Calculated properties

ZrGe2SiO8 (Pmmm, no. 47) was studied in PBE0@PBE, where its calculated lowest direct band-gap energy E_dir equals 3.850 eV.
Within PBEsol+D3(BJ), CaHgSn2 (P4/mmm, no. 123) (remark: doubtful: it includes the strain energy of another functional's geometry) is found to have an E_form of -0.5 eV/atom.